First-principles data

* MoCoGe in Pnma, at 6 GPa: PBEsol+DMFT largest lasting moment of a d shell in the paramagnet 0.245 μB, largest instantaneous moment of a d shell 1.789 μB, mass enhancement of the quasiparticles 1.338
* BiTeSe<sub>3</sub> in P2<sub>1</sub>/m, at 6 GPa: DFT-PBEsol (remark: doubtful: it relaxed to a cell whose proportions differ from the given one's by over 8%) density of states within about 0.2 eV of the Fermi level 0.234 states/eV per atom
* spinel zinc gallium oxide: hybrid DFT (HSE06) theoretical smallest direct gap 4.548 eV, hole mass (harmonic mean over directions) 1.489 m_e
* CuHgF<sub>5</sub> in C2/m: SevenNet-0 (machine-learned potential) (remark: without LO-TO splitting) top optical phonon 456 cm-1
* BaLaS<sub>2</sub>Br in P4/nmm: hybrid DFT (HSE06) theoretical band gap 0.00 eV
* Fe<sub>2</sub>Au<sub>6</sub>Cu in C2/m: mBEEF (remark: doubtful: it includes the strain energy of another functional's geometry) energy of formation -0.03 eV/atom
* Cu<sub>2</sub>GaAlTe<sub>2</sub>Se<sub>2</sub> in C2: SCAN mean electron mass 0.10 m_e
* Pb<sub>4</sub>SnSe<sub>2</sub>Te<sub>3</sub> in R-3m: DFT (r2SCAN) theoretical smallest direct gap 0.641 eV
* AuGaGeSe4 in I-4: DFT-PBEsol volume 24.2 Å³/atom
* PbGeAs<sub>2</sub>O<sub>8</sub> in C2/m: revTPSS theoretical band gap 3.35 eV
* CaAu<sub>2</sub>Sn<sub>7</sub> in I4/mmm: HSE12 volume 26.2 Å³/atom
* K<sub>3</sub>NaAg<sub>2</sub>SbBi in P1: hybrid DFT (HSE06) energy of formation -0.41 eV/atom